Calculated properties

crystal; space group; system; theory; remark; result
a-SiO2 with 4.1 OH/nm²; -; "reaction O-SiHCl2* + H2O → O-SiHCl(OH)* + HCl (co-reactant's ligand exchange; following O-H* + SiHCl3 → O-SiHCl2* + HCl; the grafted Si is bonded to one O of the surface), 1.45 nm² slab cell"; ωB97M-V//r²SCAN+rVV10 with a CCSD(T) cluster correction; "not checked against measurements; one patch of a glass that a learned potential made"; "adsorption energy before reaction (negative if bound) -0.52 eV; reaction energy (from the separated reactants to the separated products) -0.26 eV; reaction energy (from the separated reactants to the adsorbed products, before desorption) -0.59 eV; desorption energy of the gaseous product 0.33 eV"
the gas-phase reaction Ga(NEtMe)3 + NH3 → Ga(NH2)(NEtMe)2 + HNEtMe; -; -; transition-state theory on ωB97M(2)//PBE0-D3(BJ); "not checked against measurements; the saddle lies below the separated products; the reactants first form a complex; the barrier from the reactants' complex may be much higher"; "log10 of the rate per molecule in s⁻¹ under 100 Pa of the co-reactant (200 °C) 2.0; log10 of the rate per molecule in s⁻¹ under 100 Pa of the co-reactant (300 °C) 1.9; log10 of the rate per molecule in s⁻¹ under 100 Pa of the co-reactant (400 °C) 1.9"
zinc-blende-type AlN alloyed with Li and Ti at cation fractions of 4.17% and 8.33%, respectively; -; stress-free, Al42Ti4Li2N48 SQS supercell, one configuration; r²SCAN+rVV10; -; volume per cation site 21.19 Å³
a-HfO2 (6.7 OH/nm²); -; "surface Hf atom (bonded to 6 O and H; 3.3 Å below the adsorbate-free surface's top heavy atom) beside intact adsorbed SiH3(NiPr2), surface concentration Γ = 0.84 nm⁻²"; r²SCAN on r²SCAN+rVV10 geometries; one small patch, and a learned potential made the glass; "Bader charge of Hf (ground state) 2.59 e; Bader charge of Hf (with the core hole, counting its charge) 2.72 e"
dimer-reconstructed Si(100)-(2×1) surface with each dimer atom capped by one H; -; etch step (*Si)2(*SiH)SiF + H2O(g) → (*Si)(*SiH)SiF(OH) + *SiH (H2O breaking the Si-Si back bond), lateral cell area of 1.18 nm²; RPBE//r²SCAN+rVV10; r2SCAN+rVV10 missed its lab check on barriers; "activation barrier (from the adsorbed state) 1.49 eV; transition-state energy (relative to the separated reactants) 1.54 eV; reverse barrier 1.41 eV; overall barrier (largest rise from any state to a later one) 1.54 eV"
otherwise clean Si(001)-2×1, with one Ge atom just under the site; -; "reaction SiH2Cl* → SiH2* + Cl* (decomposition of an adsorbed fragment; the group's Cl moves to a surface Si atom that is three or more bonds from its site, and its Si atom bonds to a surface Si atom that is two bonds from its site) at the two atoms of one dimer (Si-SiH2Cl and Si-Cl), 2.36 nm² cell"; r²SCAN+rVV10; not checked against measurements; reaction energy (to the product, at the best site found) -0.90 eV
interstitial C in an Ru(0001)-electroded amorphous SiO2 stack with an areal O excess of 1.1 nm⁻²; -; interface 1, 1.0 Å from the electrode's surface plane, 10.5×10¹³ /cm²; HSE06; "one site in one model; run without spin; not checked against measurements"; formation energy at the electrode's Fermi level (against graphite) -0.19 eV
gaseous MoCp(allyl)⁻; -; doublet, anion of: (allyl)(cyclopentadienyl)molybdenum; r²SCAN-D4//ωB97X-D3(BJ); a ground state's spin is unsure; electronic energy of the quartet relative to the doublet 0.14 eV
monoclinic IGZO; P2/m, #10; zinc divacancy (v_Zn–v_Zn), Ga and Zn ordered in rows, charge -1, spin 1/2, about C1 symmetry, nucleus: O with 1 O at 1.31 Å and 1 Ga at 2.00 Å, 1.31 Å from the atom with the most spin; HSE06; -; net p spin on the atom (in its PAW sphere) 0.385 electrons
gas-phase reaction Sn(OEt)4 → Sn(OEt)3 + OEt; -; -; a collision-limit estimate on ωB97M-V//PBE0-D3(BJ); not checked against measurements; "log10 of an upper bound on the high-pressure rate constant in s⁻¹ (200 °C) -13.1; log10 of an upper bound on the high-pressure rate constant in s⁻¹ (300 °C) -7.0; log10 of an upper bound on the high-pressure rate constant in s⁻¹ (400 °C) -2.7"
tBuNH2 adsorbed on hydroxylated monoclinic ZrO2(-111), with 4.5 bridging OH per nm²; -; molecularly adsorbed at 0.75 per nm²; r²SCAN+rVV10; not checked against measurements; adsorption energy (negative if bound) -1.44 eV
S-doped stepped Rh(211) (one dopant atom on the Rh site 2.2 Å below the surface); -; S shifts off the site during geometry optimization; r²SCAN+rVV10 on rescaled rev-vdW-DF2 geometries; "the same calculation in rev-vdW-DF2 missed its lab check on pure metals; the slab may have a lower magnetic state; metastable, as the impurity lies over 1 eV lower away from the site"; substitution energy (S taken from gaseous H2S minus H2, Rh returned to solid Rh) 0.50 eV
3C-SiC; F-43m; Cr on Si's site, charge +2, no free-carrier scattering, 1e20 defects/cm³; PBEsol (partly with r²SCAN force constants) + T-matrix and Boltzmann transport; "the same calculation in r2SCAN missed its lab check on dopants that give free carriers; the defect's scattering is probably a little low; may not be converged in the phonon mesh; from a small supercell, whose images affect the defect strongly"; "lattice thermal conductivity at 300 K (free paths limited by boundaries to 20 nm) 29.0 W/(m K); lattice thermal conductivity at 300 K (free paths limited by boundaries to 100 nm) 64.6 W/(m K); lattice thermal conductivity at 300 K (free paths limited by boundaries to 1000 nm) 126 W/(m K)"
[Cu(NO2)(H2O)5]⁺(aq); -; "octahedral, doublet, ligand bound by 1 N; ligand, in any protonation state: nitrite"; B3LYP-D4/C-PCM with no outer waters; -; highest harmonic wavenumber 3841 cm-1
free pair of neutral chlorine and titanium atoms; -; lowest state found, head-on (180° c.m. scattering), c.m. energies; scalar-relativistic MP2; not checked against measurements; "distance of closest approach (at 10 eV) 1.419 Å; distance of closest approach (at 30 eV) 1.209 Å; distance of closest approach (at 100 eV) 0.930 Å; distance of closest approach (at 300 eV) 0.708 Å; distance of closest approach (at 1000 eV) 0.4657 Å; distance of closest approach (at 3000 eV) 0.3046 Å"
gas-phase reaction Cu(iPr-fmd)2 → Cu(iPr-fmd) + iPr-fmd; -; iPr-fmd: N,N'-diisopropylformamidinato; r²SCAN-D4//PBE0-D3(BJ); not checked against measurements; bond dissociation enthalpy at 298 K 282.0 kJ/mol